Simulation summary

formula	space group	case	method	remark	lattice thermal conductivity at 300 K (perpendicular to c) [W/(m K)]	lattice thermal conductivity at 300 K (along c) [W/(m K)]
4H-SiC	P63mc	In on C's site, 4H polytype, hexagonal (h) C site, charge +1, 2 unpaired electrons, no free-carrier scattering, 1e20 defects/cm³	r2SCAN + T-matrix and Boltzmann transport	this method missed its lab check on dopants that give free carriers; the defect's scattering is probably a little low; leaves out scattering by the defect's spin or reorientation	122	113